First-principles data

When intermetallic Mo3Fe [#223] (on the lattice of V3Fe) is calculated with HISS (remark: doubtful), the density of states N(E) averaged over approximately E_F ± 0.2 eV is 0.391 states/eV per atom.